Simulation summary

At the r²SCAN level, Mg₅₀Y₃Zr (space group P3m1, no. 156) shows a crystal density of 2.07 g/cc, an energy relative to competing phases of 38 meV per atom, a cohesion energy of 1.90 eV atom⁻¹ and a density of states at the Fermi level of 0.50 per eV per atom.

At the r²SCAN level, B₃₀C₆Mg₂N₂₄Zn (space group P3̄, no. 147) shows an enthalpy of formation of -1.02 eV atom⁻¹.

At the r2SCAN+U+rVV10 level, KMo4O8 (space group I4/m) shows an enthalpy of formation of -2.02 eV atom⁻¹.

According to r2SCAN, against HSE06's band edges, interstitial H in beta-Li3TaO4 (space group C2/c) has a donor ionisation energy (EC − ED) of 1.56 eV, a deepest defect level measured from the nearest band edge of 1.56 eV, an acceptor CTL w.r.t. VBM of 4.65 eV and a defect formation energy of the +1 hydrogen interstitial at the valence band edge with respect to gaseous H₂ of -2.11 eV.

At the r2SCAN+D4 level, Cl₁₀Mo₆S₁₄Zn (space group R3m, no. 160) shows a net magnetic moment μ of 0.00 μ_B/atom.

At the r2SCAN+U level, Ba₁₂CoMo₁₁O₄₈ (space group C2, no. 5) shows a bulk modulus B0 of 64 GPa.

According to r²SCAN, a (011) slab of AsNa₂Rb (space group Pmmn, no. 59) has an Ead (intact CH₄, r2SCAN) of -0.09 eV.

At the r²SCAN level, a (131) slab of Ni₉Si (space group Cmmm, no. 65) shows an electron work function of 4.67 eV.

According to r2SCAN, against HSE06's band edges, phosphorus at the sulfur position in ordered ZnTe₀.₅S₀.₅ (space group I4̄2d, no. 122) has a dopant acceptor ionization energy EA − EV of 0.43 eV and a deepest defect level measured from the nearest band edge of 0.43 eV.

At the r²SCAN level, Ba₂CdO₅Sn (space group Ima2, no. 46) shows an average volume per atom of 16.6 Å3/atom.

According to r2SCAN+rVV10, a (102̄) slab of Be₄CdTe₅ (space group P2₁, no. 4) has a γ_surf of 0.48 J/m2.

At the r2SCAN+rVV10 level, BC₂N (space group Cm, no. 8) shows an enthalpy of formation of -0.60 eV atom⁻¹.